When CF3COOH adsorbed on methylated amorphous SiO2 (a model of SiOCH), with 2.8 Si-CH3 and 1.4 OH per nm² (1.45 nm² cell) is calculated with transition-state theory on HSE06-D3(BJ)//r²SCAN+rVV10 (remark: not checked against measurements; one patch of a glass that a learned potential made; the slab may have a lower form), the activation energy of non-dissociative desorption at 250 °C (Arrhenius) is 0.71 eV, the log10 of the rate constant for non-dissociative desorption in s⁻¹ at 150 °C is 9.1, the log10 of the rate constant for non-dissociative desorption in s⁻¹ at 250 °C is 10.7, the log10 of the rate constant for non-dissociative desorption in s⁻¹ at 350 °C is 11.8 and the log10 of the rate constant for non-dissociative desorption in s⁻¹ at 450 °C is 12.6. When dichlorobis(cyclopentadienyl)hafnium adsorbed on bare W(110) (1.13 nm² cell) is calculated with transition-state theory on optB88-vdW//r²SCAN+rVV10 (remark: not checked against measurements; the adsorbed molecule has a nearly broken bond), the activation energy of non-dissociative desorption at 250 °C (Arrhenius) is 1.74 eV, the log10 of the rate constant for non-dissociative desorption in s⁻¹ at 150 °C is -2.0, the log10 of the rate constant for non-dissociative desorption in s⁻¹ at 250 °C is 2.0, the log10 of the rate constant for non-dissociative desorption in s⁻¹ at 350 °C is 4.7 and the log10 of the rate constant for non-dissociative desorption in s⁻¹ at 450 °C is 6.6. We ran transition-state theory on rev-vdW-DF2//r²SCAN+rVV10 on MoCl5 adsorbed on a full inhibitor layer of butanal (bound by butanal → C4H7O* + ½ H2; 3.8 per nm²) on clean (0001) surface of ruthenium (simulation cell cross-section 1.57 nm²) (remark: not checked against measurements; it binds more strongly between the inhibitors; the adsorbed precursor is ionized, so this holds only at about one per cell; with estimated vibrations) and found that its activation energy of non-dissociative desorption at 400 °C (Arrhenius) is 0.99 eV, its log10 of the rate constant for non-dissociative desorption in s⁻¹ at 250 °C is 7.3, its log10 of the rate constant for non-dissociative desorption in s⁻¹ at 400 °C is 9.4 and its log10 of the rate constant for non-dissociative desorption in s⁻¹ at 550 °C is 10.8. When pyridine adsorbed on amorphous Si3N4, surface groups: 4.3 NH2/nm² + 4.3 NH/nm² (simulation cell cross-section 1.16 nm²) is calculated with transition-state theory on r²SCAN+rVV10 (remark: not checked against measurements; one patch of a glass that a learned potential made; the slab has a lower form), the activation energy of non-dissociative desorption at 250 °C (Arrhenius) is 0.56 eV, the log10 of the pre-exponential for desorption of the adsorbed molecule without reaction, in s⁻¹, at 250 °C is 17.0, the log10 of the rate constant for non-dissociative desorption in s⁻¹ at 150 °C is 10.3, the log10 of the rate constant for non-dissociative desorption in s⁻¹ at 250 °C is 11.6, the log10 of the rate constant for non-dissociative desorption in s⁻¹ at 350 °C is 12.4 and the log10 of the rate constant for non-dissociative desorption in s⁻¹ at 450 °C is 13.0.